DFT results

## h-WO3 (P6/mmm)
DFT-PBEsol results
remark: doubtful
relative energy vs. the Pbcm polymorph: 33.68 meV atom⁻¹